DFT results

| crystal | symmetry | theory | remark | result |
|---|---|---|---|---|
| orthorhombic CoO₃Rh | Cmcm | r2SCAN | - | magnetic moment per atom 0.00 Bohr magnetons per atom |
| cubic ordered Ta₃Ge₀.₅Si₀.₅ | Pm3̄ | MACE-MPA-0 (machine-learned potential) | without LO-TO splitting | maximum zone-center phonon frequency (no LO-TO splitting) 233 cm^-1 |